MACE-MPA-0 (machine-learned potential) predicts that Cd2ZnO3 (space group C2/m, #12) has a bulk modulus B_0 of 135 GPa. MACE-MPA-0 (machine-learned potential) predicts that B1 NaCl has a bulk modulus B_0 of 21 GPa. In experiments on NaCl (Fm-3m), the bulk modulus is 25 GPa (halite). SevenNet-0 (machine-learned potential) gives Mg2CdZn3O6 (space group C2, #5) a bulk modulus B_0 of 118 GPa. PBE gives InN (space group F-43m) a bulk modulus B_0 of 121 GPa. When InN (wurtzite, P63mc) is measured, the bulk modulus is 140 GPa (X-ray). PET-OMat-S+D3(BJ) (machine-learned potential) gives CdZn4S5 (space group R3m, #160) a bulk modulus B_0 of 71 GPa. PET-OMat-S (machine-learned potential) predicts that Cd2HgSe3 (space group P3m1, #156) has a bulk modulus B_0 of 43 GPa. PBE predicts that WC-type ZrS (space group P-6m2, #187) (remark: doubtful: differences from other cells or methods may come from unequal k-meshes, smearings or other settings) has a bulk modulus B_0 of 140 GPa. MACE-MPA-0 (machine-learned potential) gives Mg2ZnCd5O8 (space group Cm, #8) a bulk modulus B_0 of 99 GPa. PBE+D3(BJ) gives Ga4SeS3 (space group Cm) a bulk modulus B_0 of 34 GPa. PBEsol gives Ga2AlInAs2Bi2 (space group Pm) a bulk modulus B_0 of 51 GPa. PET-OMAD-S (machine-learned potential) predicts that Cd4S2TeSe (space group Pm, #6) has a bulk modulus B_0 of 52 GPa. PBE+D3(BJ) predicts that HfZr2SSe5 (space group Cm, #8) has a bulk modulus B_0 of 37 GPa.